| crystal | symmetry | functional | mean distance between the lutetium site and the 3 closest atoms [Å] |
|---|---|---|---|
| Lu6CN2 | C2/m | r2SCAN meta-GGA | 2.367 |